Calculated properties

Pa<sub>2</sub>MgBa<sub>3</sub>O<sub>9</sub> in No. 164 was studied in r2SCAN shifted to the HSE06 gap with spin–orbit coupling, where its onset of direct absorption at 1 per μm equals 5.31 eV, its calculated onset above band gap equals 0.60 eV, its onset of direct absorption at 10 per μm equals 6.04 eV, its direct absorption at 589 nm equals 0.00 per μm and its efficiency of an ideal solar cell 0.5 μm thick by direct absorption equals 0.0 %.

Within r2SCAN+rVV10, Tl3Bi2SbSe6 in C2/m is found to have an energy above hull of 2 meV/atom, a cohesive energy of 3.06 eV/atom, a density of 7.75 g/cm³ and a formation energy with spin-orbit coupling of -0.386 eV/atom.

Ca2NiTaO6 in P21/m was studied in r2SCAN+U, where its calculated band gap with spin-orbit coupling equals 0.00 eV.

Within r2SCAN with spin–orbit coupling, Al<sub>2</sub>BaSe<sub>4</sub> in No. 125 is found to have a valence spin splitting of 0.00 meV, a valence spin splitting coefficient α of 0.00 eV Å, a conduction spin splitting of 0.00 meV and a conduction spin splitting coefficient α of 0.00 eV Å.